First-principles data

We ran r2SCAN on ordered Mg1.5Cd0.5OS (space group C2, no. 5) and found that its average Cd-site bond length (2 nearest neighbors) is 2.257 Å.